DFT results

## Ta<sub>10</sub>CuPd (P-1, #2)
AM05 results
remark: doubtful: it includes the strain energy of another functional's geometry
energy of mixing from Ta5Cu and Ta5Pd in the C2/m structure: 5.641 meV/atom